According to r²SCAN, ZrCrGe in Pnma, No. 62 has an EFG tensor eigenvalue V_zz for Zr of -0.81 ×10²¹ V/m², an asymmetry parameter η of the Zr EFG tensor of 0.94, a Zr NQCC (absolute value) of 3.44 MHz, a Zr NQR frequency ν_NQR (highest line) of 0.919 MHz, an EFG tensor eigenvalue V_zz for Cr of -0.43 ×10²¹ V/m² and an asymmetry parameter η of the Cr EFG tensor of 0.77.